r²SCAN gives La2PtGa7 (space group P4mm) an interband ε2 (0.5 eV) of 108, an interband ε2 (0.75 eV) of 66, an interband ε2 (1 eV) of 43, an interband ε2 (1.25 eV) of 32, an interband ε2 (1.5 eV) of 31 and an interband ε2 (2 eV) of 27. r2SCAN+rVV10 gives TlAgPu2Br8 (space group P2/m, monoclinic) a magnetic moment of 0.0 μB/atom.